Simulation summary

Ni/Si-terminated NiSi(111) with P at the transition state for inward diffusion, axes b < a < c, 1.3 P atoms/nm², between its most stable site up to 2.15 Å deep and that 2.15 to 4.3 Å deep; rev-vdW-DF2 (remark: the saddle leads to a state with a displaced host atom); distance from P to the nearest Si 2.24 Å; Bader charge of P -1.03 e